Simulation summary

Tl₅Cl₉ (space group R3̄c, rhombohedral), pressure: 6 GPa
functional: DFT (PBEsol)
a-axis lattice constant: 11.83 Å
c-axis lattice parameter: 15.94 Å
mass density: 6.916 g/cc
mean nearest-neighbour (NN) spacing: 2.636 Å
average Tl-site bond length (first coordination sphere): 3.126 Å

HfZr2TiSi4 (space group Pmm2)
functional: DFT (r2SCAN)
a-axis lattice constant: 3.770 Å
b-axis lattice constant: 7.574 Å
c-axis lattice parameter: 4.831 Å
mass density: 6.273 g/cc
mean nearest-neighbour (NN) spacing: 2.666 Å
shortest Hf–X distance (X in the first shell): 2.761 Å

IrPtS₂Te₂ (space group Cm, monoclinic), -0.75% (001) biaxial strain
functional: PBE+D3(BJ)
a-axis lattice constant: 11.61 Å
b-axis lattice constant: 3.746 Å
c-axis lattice parameter: 6.594 Å
mass density: 9.860 g/cc
mean nearest-neighbour (NN) spacing: 2.495 Å
shortest Te–X distance (X in the first shell): 2.591 Å

ordered SnSe₀.₂₅Te₀.₇₅ (space group P4/mmm, tetragonal)
functional: DFT (PBEsol)
a-axis lattice constant: 4.387 Å
c-axis lattice parameter: 12.43 Å
mass density: 6.503 g/cc
mean nearest-neighbour (NN) spacing: 3.061 Å
shortest Te–X distance (X in the first shell): 3.102 Å
maximum distance from Te to its first-shell neighbors: 3.224 Å